Simulation summary

Mo5Sb4 (I4/m, #87); DFT (r2SCAN); unscreened plasma energy of free electrons: 2.73 eV; least unscreened plasma energy over polarisations: 2.22 eV; lowest plasmon: 20.19 eV; sunlight absorbed by an opaque piece: 48 %; daylight through a 10 nm film: 22 %; width of hyperbolic range: 0.00 eV
RbNaUCl6 (P-31c, #163); r²SCAN+U; nearest neighbours (U–Cl): 2.64 Å; nearest neighbours (Na–Cl): 2.81 Å; nearest neighbours (Rb–Cl): 3.31 Å
Zr3RhPdAuZn3 (P-6); DFT (r2SCAN); shear modulus: 50.3 GPa; Young's modulus: 135 GPa; Poisson ratio: 0.34; density: 9.30 g/cm³; hydrostatic bulk modulus: 140 GPa; universal anisotropy index: 0.34
NiRh2 (P4/nmm, #129); DFT (r2SCAN); states at the Fermi level per eV per atom of its element (Ni 3d): 1.11; states at the Fermi level per eV per atom of its element (Rh 4d): 1.10